DFT results

compound; symmetry; functional; longitudinal modulus, as AMSET was given it [GPa]
Cu2MgSnS4; I-42m; strained cells' stresses (r2SCAN); 107